Calculated properties

Compound & Method & Remark & Minimum energy thermochemically required for the reaction at 0 K [eV] \\
\hline
the gas-phase ion-pair formation e⁻ + AsFBr2 → AsFBr⁺ + Br⁻ + e⁻ & ωB97M-V//ωB97X-D3(BJ) & not checked against measurements & 8.03 \\